crystal  symmetry  method  lowest optical phonon at the zone centre (negative if imaginary) [cm⁻¹]
Nb3Ir4Zn  P4/mmm  PET-OMat-S (machine-learned potential)  56.10